Calculated properties

Q: What does DFT-r2SCAN give for the point defect Pd$_{C}$ in diamond (carbon) (remark: the spin is unsure)?
A: The number of unpaired spins in charge state +2 is 0.0, the number of unpaired spins in charge state +1 is 1, the number of unpaired spins in charge state -2 is 2, the Pd local moment for q = +1 (PAW sphere) is 0.33 Bohr magnetons and the Pd local moment for q = -2 (PAW sphere) is 0.69 Bohr magnetons.

Q: What does HSE06-D3(BJ)//r2SCAN+rVV10 give for the reaction Hf* + Hhfac(g) → Hf(hfac)* + H* (on O) at a top Hf atom (originally bonded to 5 O) on pristine amorphous HfO$_2$ surface (1.19 nm² slab cell) (remark: not checked against measurements; one patch of a glass that a learned potential made)?
A: The reaction energy for uptake of the ligand is -3.37 eV.

Task: estimate the DFT-r2SCAN result for the H$_{i}$–Hf$_{Al}$ center in alpha-alumina in R-3c, No. 167 (charge -1, C1 but nearly C3 symmetry, local vibrational mode: the 2nd highest of 3).
Answer: vibrational frequency in the harmonic approximation 1213 cm-1, ω$_{harm}$ (defect H → D) 899 cm-1 and harmonic wavenumber after ¹⁶O → ¹⁸O isotopic substitution of one oxygen atom 2.11 Å from the defect's hydrogen 1211 cm-1

Q: What does DFT-HSE06 give for an O vacancy with added F near the interface of amorphous Al2O3 on amorphous InGaZnO4 (5.1 Å into the amorphous Al2O3 from interface 2) (remark: one site in one model; not checked against measurements)?
A: The fluorine binding energy (positive when bound, relative to the free atom) for a charge-conserving reaction at q = +1 is 6.67 eV.

Task: estimate the ωB97M-V//ωB97X-D3(BJ) result for the gas-phase dissociation InH(OiPr)⁺ → In(OiPr) + H⁺ (remark: not checked against measurements).
Answer: dissociation energy at 0 K 7.66 eV

Task: estimate the RPBE//r2SCAN+rVV10 result for the reaction O-Zr(C5H5)(NMe2)2* + NH2 → O-Zr(C5H5)(NMe2)(NMeCH2)* + NH3 (hydrogen abstraction by a radical; following O-H* + ZrCp(NMe2)3 → O-Zr(C5H5)(NMe2)2* + HNMe2; the grafted Zr is bonded to one O of the surface) on SiO$_2$(101) (α-cristobalite, 4.9 single silanols/nm²) (A$_{cell}$ = 1.63 nm²) (remark: not checked against measurements; no other adsorption site was searched).
Answer: adsorption energy E$_{ads}$ of the reactant (negative = exothermic) -0.07 eV

Q: What does PBEsol ΔSCF on r2SCAN+rVV10 geometries give for an O atom (bonded to 3 Ru of the surface; one of 3 alike) of reacted O3 (split into 3 × O (on Ru)) on clean Ru(0001) surface (coverage 0.99 × 10¹⁴ cm⁻²) (remark: not checked against measurements; other products may be lower)?
A: The ΔE$_B$(O 1s) vs. O bonded to O in O$_3$(g), Φ of the adsorbate-free surface added is -6.11 eV.

Task: estimate the detailed balance with unit sticking on rev-vdW-DF2 result for N2 adsorbed on Cu(111) (remark: this method missed its lab check on binding energies).
Answer: log10 of the rate constant for desorption in s⁻¹ at 200 °C 12.5, log10 of the rate constant for desorption in s⁻¹ at 300 °C 12.5 and log10 of the rate constant for desorption in s⁻¹ at 400 °C 12.4